Q: What does PBE give for scandium tantalum niobium oxide (Sc$_{2}$TaNbO$_{8}$) (space group C2, monoclinic)?
A: The orientationally averaged effective hole mass (harmonic average) is 2.256 mₑ, the Hill shear modulus is 54.00 GPa, the VRH-averaged elastic modulus E is 144.6 GPa, the highest Γ-point phonon frequency of the simulation cell is 788.2 cm⁻¹, the ΔH$_{mix}$ relative to ScTaO$_{4}$ (C2/c) and ScNbO$_{4}$ (C2/c) is 0.371 meV per atom and the ν$_{H}$ is 0.339.